First-principles data

1. hafnium thorium fluoride HfThF8 [#119]: CAM-B3LYP+SOC atomic volume 14 A^3/atom
2. Ag3InSnBi intermetallic [#146]: hybrid DFT (HSE06) atomic volume 23 A^3/atom
3. Ge2Sc [Fmmm]: rev-vdW-DF2 atomic volume 19 A^3/atom
4. Sc2O2Se [#164]: DFT-LDA atomic volume 14 A^3/atom
5. hafnium palladium silicide Hf2PdSi2 [#71]: DFT-LDA atomic volume 16 A^3/atom
6. In2S2Se [#44]: DFT (r2SCAN) atomic volume 28 A^3/atom
7. titanium gallium tantalum carbide TiGaTa2C4 [#10]: rev-vdW-DF2 atomic volume 11 A^3/atom
8. nickel cobalt oxide NiCoO2 [#166]: DFT-LDA atomic volume 9 A^3/atom